Q: What does HSE06 give for the MgZnGa (010) surface (space group C2/m) (8.5 Å slab)?
A: The work function φ is 4.34 eV.

Task: estimate the r²SCAN+SOC result for the SrPdP (001) surface (space group P213) (9.5 Å slab).
Answer: work function φ 3.52 eV

Task: estimate the r²SCAN+rVV10 result for the TlInF3 (101) surface (space group I4/mmm) (12.7 Å slab) (remark: doubtful).
Answer: work function φ 4.40 eV

Task: estimate the r²SCAN result for a (10-10) thin film of Au5Ag (~9 Å thick ({11-20} of the parent hexagonal lattice), outermost Au replaced by Mg).
Answer: work function φ 3.22 eV

Q: What does AM05 give for the (110) surface of Ni4ZnAl3 (space group P4/mmm) (10.1 Å film)?
A: The work function φ is 4.54 eV.

Q: What does LDA give for the (110) surface of Cu7Al3 (space group C2/m) (10.7 Å film)?
A: The work function φ is 4.78 eV.

Task: estimate the HSE06 result for the Sr2PdZn (11-20) surface (space group R3m) (6.6 Å slab).
Answer: work function φ 2.93 eV

Task: estimate the HISS result for the Ti4CuBi2 (100) surface (space group I4/mcm) (10.5 Å slab).
Answer: work function φ 4.36 eV